Formula; Symmetry; Method; Result
TaMo7Ge4Si12; P4/mmm; r²SCAN; B_0 196 GPa
SnLa3O6; R-3, rhombohedral; HSE06; calculated minimum direct energy gap 3.43 eV
Na2H3IO6; R3, rhombohedral; HSE06; calculated minimum direct energy gap 5.08 eV
Ta4Ca5O15; P321, trigonal; r²SCAN; net magnetization 0.00 Bohr magnetons per atom